Computed values

hydroxylated (101) face of α-cristobalite SiO2 with 4.9 OH nm⁻² present as single silanols, band of the antisymmetric C-H stretch of CH2 bonded to two C (2 modes per cell) at the reacting site after the step O-H* + SiMe3(NC4H8) → O-SiMe2(NC4H8)* + CH4, 1.6 nm² surface cell by rev-vdW-DF2 (remark: such values missed their lab check in r2SCAN+rVV10; the product may have lower forms) → intensity-weighted band center in the harmonic approximation 3021 cm^-1
clean, 2×1-reconstructed (001) face of silicon, band of the Ge-H stretch of GeH2 bonded to Ge (the lower in wavenumber of 2 such; one mode per cell) at the reacting site after the step Ge2H6(g) → Ge2H5* + H* (at the two atoms of one dimer (bare Si and bare Ge)), 2.4 nm² surface cell by r2SCAN+rVV10 (remark: the product may have lower forms) → harmonic frequency ω 2068 cm^-1, Morse-estimated fundamental ν01 1975 cm^-1, ω_harm (D in place of H) 1471 cm^-1
bare (0001)-oriented Ru, band of the in-plane vibration of H bonded to three Ru (mixed with the up-and-down vibration of H bonded to three Ru; the higher in wavenumber of 2 such; one mode per cell) at the reacting site after the step BH3 → BH2* + H*, 1.0 nm² surface cell by r2SCAN+rVV10 (remark: such values missed their lab check in r2SCAN+rVV10; the product may have lower forms) → harmonic frequency ω 770 cm^-1, ω_harm (D in place of H) 545 cm^-1